| Compound | Space group | System | Theory | Remark | Smallest-magnitude principal value of the ²⁵Mg hyperfine tensor [MHz] | Intermediate-magnitude principal value of the ²⁵Mg hyperfine tensor [MHz] | ²⁵Mg HFC principal component A_ii (largest in magnitude) [MHz] |
|---|---|---|---|---|---|---|---|
| magnesium oxide | Fm-3m | point defect Tc_Mg, charge +1, spin 1, about D4h symmetry, nucleus: Mg with 6 O at 2.07 to 2.14 Å, 3.02 Å from the atom with the most spin, mean of 8 alike | HSE06 | the isotropic part lacks core polarization | -0.35 | -0.36 | -0.84 |